Cd₂B₂O₅ (space group P1̄) by GGA-PBEsol => CBM effective mass 0.43 m_e